DFT results

According to r²SCAN ΔSCF on r²SCAN+rVV10 geometries, a Mg atom (in C7H9MgO3; bonded to C, and to 3 O of the surface) of the adsorbed product of the step O-Mg(EtCp)* + O3 → O-Mg(EtCpO3)* (earlier: Mg(EtCp)2 binds at O-H and loses EtCp as EtCpH) on (101) surface of α-cristobalite SiO2 with a single-silanol density of 4.9 nm⁻² (θ = 0.61 nm⁻²) (remark: its lab check passed, but had no case like this; its calibration, in a metal, may not carry over; the product may have lower forms) has a Mg 2p3/2 BE (vs. E_vac of the adsorbate-free surface, one-point calibration to experiment) of 56.09 eV.